DFT results

## CsH2N (Cm), (100)-plane biaxial strain: +1%
DFT-HSE06 results
remark: without LO-TO splitting
highest optical phonon frequency at Γ: 3476 1/cm

## ordered GaAs0.5Sb0.5 (P3m1), pressure: 4 GPa
DFT-r2SCAN results
remark: without LO-TO splitting
highest optical phonon frequency at Γ: 274 1/cm